DFT results

1. Si vacancy near the interface of a HfO2/SiO2 stack on Si(001), site coordinated to 4 Si in the Si layer, 1.7 Å below its upper (001) interface with SiO2 (interface 1): HSE06 (remark: one site in one model; a nearby site is lower; a lower state of another sort isn't counted; the defect moves or rebonds away from this site; includes a wider rearrangement of the stack; this method missed its lab check; includes rebonding) vertical level above valence band of Si (charge +1 to 0) 0.94 eV, relaxation energy after the vertical transition (charge +1 to 0) 0.55 eV, mass-weighted displacement ΔQ between the charge states (+1/0) 18.4 amu^½ Å
2. H interstitial near the Si3N4–Si(111) interface, 0.3 Å from interface 1 into the Si, q = +1: bonded to 1 N, q = -1: bonded to 1 Si: HSE06 (remark: one site in one model; one charge is only metastable; this method missed its lab check) vertical level above valence band of Si (charge -1 to 0) 1.10 eV, relaxation energy after the vertical transition (charge -1 to 0) 0.22 eV, mass-weighted displacement ΔQ between the charge states (0/-1) 2.3 amu^½ Å
3. H interstitial near the HfO2–Si(001) interface, 0.5 Å into the Si from interface 2, the lower (001) face of Si against HfO2, bonded to 1 O at charge +1, bonded to 2 Hf at charge -1: HSE06 (remark: one site in one model; one charge is only metastable; its depth differs with its charge; this method missed its lab check; includes rebonding) vertical level above valence band of Si (charge 0 to -1) 0.90 eV, relaxation energy after the vertical transition (charge 0 to -1) 1.44 eV, mass-weighted displacement ΔQ between the charge states (0/-1) 25.2 amu^½ Å
4. interstitial Si near the interface of Si4O5N2 on Si(001), 4.4 Å into the amorphous Si4O5N2 from interface 1, bonded to 1 N + 1 O at charge +2, bonded to 1 H + 1 N + 1 O + 1 Si at charge 0: HSE06 (remark: one site in one model; one charge is only metastable; this method missed its lab check; includes rebonding) vertical level above valence band of Si (charge +2 to +1) 1.27 eV, relaxation energy after the vertical transition (charge +2 to +1) 1.72 eV, mass-weighted displacement ΔQ between the charge states (+2/+1) 17.1 amu^½ Å
5. near-interfacial V_Si center in a Si2N2O-on-Si(001) stack, Si side of interface 1, 3.5 Å in, site bound to 4 Si: HSE06 (remark: one site in one model; one charge is only metastable; this method missed its lab check) vertical level above valence band of Si (charge -3 to -2) 1.37 eV, relaxation energy after the vertical transition (charge -3 to -2) 0.16 eV, mass-weighted displacement ΔQ between the charge states (-2/-3) 2.3 amu^½ Å
6. H interstitial near the SiO2–Si(110) interface, 0.3 Å deep in the Si from interface 1, bonds to 1 Si at charge +1 vs. 1 Si at charge -1: HSE06 (remark: one site in one model; a metastable level; its rebonding leaves an atom further out short of a bond; this method missed its lab check; includes rebonding) vertical level above valence band of Si (charge -1 to 0) 0.23 eV, relaxation energy after the vertical transition (charge -1 to 0) 0.35 eV, mass-weighted displacement ΔQ between the charge states (0/-1) 8.5 amu^½ Å